Calculated properties

crystal & symmetry & system & theory & remark & result \\
\hline
TiN(100) (clean surface) & - & surface Ti atom (bonded to 5 N, and to Cl of the adsorbate; 0.1 Å below the adsorbate-free surface's top heavy atom; one of 2 alike) beside the adsorbed product of the step TiCl3* → TiCl2* + Cl* (earlier: TiCl4 dissociates at its bond to Cl), θ = 0.86 nm⁻² & r2SCAN ΔSCF on r2SCAN+rVV10 geometries & its lab check passed, but had no case like this; the product may have lower forms & core-level Ti 2p3/2 binding-energy shift (relative to the substrate's own line) 0.12 eV; initial-state part of the Ti 2p3/2 shift (relative to the substrate's own line) 0.18 eV; final-state (screening) part of the Ti 2p3/2 shift (relative to the substrate's own line) -0.06 eV \\
product complex of the gas-phase protonolysis Ta(N(CH$_{3}$)$_{2}$)5 + H$_{2}$O$_{2}$ → Ta(N(CH$_{3}$)$_{2}$)4(OOH) + HN(CH$_{3}$)$_{2}$ & - & multiplicity: singlet & ωB97M-V//ωB97X-D3(BJ) & not checked against measurements & enthalpy at 298 K relative to the separated reactants -115.7 kJ/mol \\
Ni$_{2}$Al$_{3}$ & P$\bar{3}$m1, no. 164 & Cr diffusing by the vacancy mechanism, substitutional on the Al site, paired with V_Al & PBEsol on r2SCAN geometries & the same calculation in r2SCAN missed its lab check; an upper bound & activation energy of diffusion at a fixed vacancy concentration 0.55 eV \\
a-InGaZnO (In:Ga:Zn = 1:2:1) & - & O atom (bonded to 2 In, 1 Ga and 1 Zn; 4.00 Å from the defect) at an O vacancy (charge 0; the missing O was bonded to 2 Ga and 1 Zn; nearest metals Zn at 1.6 Å, Ga at 1.7 Å, Ga at 2.3 Å, Ga at 2.8 Å and Zn at 3.7 Å) & DFT-r2SCAN & such values missed their lab check; a learned potential made the glass & quadrupole coupling C_Q of ¹⁷O 2.32 MHz; field-gradient asymmetry η 0.37 \\
PF dissociation (PF* → F* + P*) on NiSi(010), Ni/Si-terminated, b < a < c & - & - & rev-vdW-DF2 & not checked against measurements & reaction energy (each species adsorbed separately) -1.35 eV \\
hydroxylated bixbyite In$_{2}$O$_{3}$(111) (3.4 bridging OH per nm²) with adsorbed N$_{2}$H$_{4}$ & - & undissociated, 0.56 molecules/nm² & RPBE-D3//r2SCAN+rVV10 & not checked against measurements & adsorption energy (negative if bound) -1.15 eV \\
V_O with added S near the a-Al$_{2}$O$_{3}$/a-In$_{3}$GaZn$_{2}$O$_{8}$ interface & - & 0.4 Å from interface 1 on the amorphous In$_{3}$GaZn$_{2}$O$_{8}$ side & DFT-HSE06 & one site in one model; shallow levels aren't counted; the passivant doesn't stay bonded at the defect; includes a wider rearrangement of the stack; a more oxidized form may be more stable; its depth differs with its charge & stable charge with the Fermi level at the VBM of amorphous In3GaZn2O8 6 e \\
the gas-phase dissociative electron attachment e⁻ + Ge(NHMe)(NEtMe) → Ge(NHMe)⁻ + NEtMe & - & - & CCSD(T)//ωB97X-D3(BJ) & not checked against measurements; a ground state's spin is unsure & thermochemical threshold energy at 0 K 2.88 eV \\
the reaction CHC* → CH* + C* on Rh(100) & - & - & harmonic transition-state theory on RPBE//rev-vdW-DF2 & - & log10 of the forward rate constant in s⁻¹ (200 °C) 0.4; log10 of the forward rate constant in s⁻¹ (300 °C) 2.5; log10 of the forward rate constant in s⁻¹ (400 °C) 4.1; log10 of the backward rate constant in s⁻¹ (300 °C, per site at unit coverages) -4.2 \\
Ru substituting for Al at the Σ3 (111)[1$\bar{1}$0] symmetric tilt grain boundary in CsCl-type NiAl & - & solute coverage of 1.76 nm⁻² & LAK + Landauer transport & the same calculation in r2SCAN missed its lab check on pure metals' clean boundaries; may not be converged & specific resistance added to the clean boundary's 0.317 fΩ m²; specific resistance 1.04 fΩ m²; mean electron reflection probability 52.7 %; Landauer conductance per area 0.5092 ×10¹⁵ S/m² \\
molybdenum phosphide & P$\bar{6}$m2, no. 187 & Ir at the Mo position, chemical potentials bounded by the elemental phases or spontaneous vacancy formation, competing compounds not considered & PBEsol on r2SCAN geometries & not checked against measurements & solution energy (Mo-rich, Ir from bulk Ir) 1.79 eV; solution energy (P-rich, Ir from bulk Ir) 0.27 eV \\
magnesium oxide & Fm$\bar{3}$m, no. 225 & N–Al complex ($\mathrm{N_{O}}$–$\mathrm{Al_{Mg}}$), charge 0, atom: Al with 1 N at 1.90 Å and 5 O at 2.02 to 2.06 Å, part of the defect & DFT-r2SCAN & - & Bader charge of Al (ground state) 2.48 e \\